First-principles data

## CuCl (110)/Lu2O3 (110) junction
r2SCAN+rVV10 with HSE06 band edges results
VBO (CuCl − Lu2O3): 2.24 eV
CBO (CuCl − Lu2O3): -1.12 eV

## P63mc GaN(10-10) on P-3m1 MgAl2C2(10-11)
r2SCAN+rVV10 results
ideal work of separation: 1.52 J/m²
shortest distance across the interface: 1.91 Å
dipole-induced potential shift at the interface: 0.591 eV

## HfIr3 (110) on top of CoSi2 (110)
r2SCAN+rVV10 results
ideal work of separation: 5.11 J/m²
shortest distance across the interface: 2.35 Å
work function difference (HfIr3 minus CoSi2): -0.178 eV

## sodium iron aluminum oxide (Na2FeAlO4) (Pc, No. 7)
r2SCAN+U results
enthalpy of formation: -2.3 eV per atom

## calcium lead hafnium oxide (Ca2PbHfO6) (P2_1/m, No. 11)
DFT (PBEsol) results
atomic volume: 13 Å³ per atom

## FeCo (110) on top of rhombohedral CuAlO2 (01-12)
r2SCAN+rVV10 results
remark: this method failed a lab check: work of separation
ideal work of separation: 1.52 J/m²

## KCl (100)/Cu2ZnGeTe4 (001) junction
r2SCAN+rVV10 with HSE06 band edges results
VBO (KCl − Cu2ZnGeTe4): -2.93 eV
CBO (KCl − Cu2ZnGeTe4): 3.27 eV

## NaBr (100)/BaSnO3 (100) junction, fit 2
r2SCAN+rVV10 with HSE06 band edges results
VBO (NaBr − BaSnO3): 0.0204 eV
CBO (NaBr − BaSnO3): 2.77 eV

## MgB9N (0001)/rhombohedral LaAlO3 (0001) junction
r2SCAN+rVV10 with HSE06 band edges results
VBO (MgB9N − LaAlO3): 2.49 eV
CBO (MgB9N − LaAlO3): -0.397 eV

## LaPb3 (100) on top of MgO (100)
r2SCAN+rVV10 results
remark: this method failed a lab check: work of separation
ideal work of separation: 0.549 J/m²

## P42/mnm RuO2(110) on P42/mnm ZnF2(110)
r2SCAN+rVV10 with HSE06 band edges results
remark: this method failed a lab check: a barrier's change between two metals on one substrate
electron barrier height: 2.51 eV
hole barrier height: 3.65 eV

## junction between Sn0.125Si0.875 and Ge0.0625Si0.9375 on Si(001)
HSE06 + SOC results
CBO (Ge0.0625Si0.9375 − Sn0.125Si0.875): 0.0494 eV
VBO (Sn0.125Si0.875 − Ge0.0625Si0.9375): 0.424 eV
calculated Eg(Si0.875Sn0.125): 0.600 eV
calculated Eg(Si0.9375Ge0.0625): 1.07 eV

## NaF (100)/Li2S (110) junction
r2SCAN+rVV10 with HSE06 band edges results
VBO (NaF − Li2S): -4.00 eV
CBO (NaF − Li2S): 0.510 eV

## WSe2/ZrSe2 heterobilayer
r2SCAN+rVV10 with HSE06 band edges results
remark: this method failed a lab check: barrier for holes
VBO (ZrSe2 − WSe2): -0.705 eV

## Ca2HfGeO6 (Cmc2_1, No. 36)
r2SCAN meta-GGA results
enthalpy of formation: -3.1 eV per atom

## Ag2O3 (010)/Y3TaO7 (010) junction
r2SCAN+rVV10 with HSE06 band edges results
VBO (Ag2O3 − Y3TaO7): -0.421 eV
CBO (Ag2O3 − Y3TaO7): -3.79 eV